Computed values

[r²SCAN] MgRuFeP2 (I-4m2), Co substituting for Ru, 1 in 5: density of states within about 0.4 eV of the Fermi level = 0.470 states/eV per atom
[HSEsol+SOC] LaBrI2 (P2_1/m), (001)-oriented surface, 7.5 Å slab: calculated band gap = 3.60 eV